## wurtzite AlN (P63mc), Ca on Al's site next to Mg on Al's site, charge -1, spin 1/2, about Cs symmetry, nucleus: Al with 4 N at 1.86 to 1.89 Å, 1.86 Å from the atom with the most spin, mean of 2 alike
DD-PBE0 on HSE06 geometries results
aluminum-27 nuclear quadrupole coupling eQV_zz/h: -4.12 MHz
integrated spin magnetization in the atom's Voronoi volume: -0.002 electrons

## α-Al2O3 (R-3c), Re on Al's site, charge -1, spin 1/2, about C1 symmetry, nucleus: Al with 6 O at 1.81 to 2.00 Å, 3.28 Å from the atom with the most spin
DD-PBE0 on HSE06 geometries results
aluminum-27 nuclear quadrupole coupling eQV_zz/h: -4.10 MHz
integrated spin magnetization in the atom's Voronoi volume: 0.003 electrons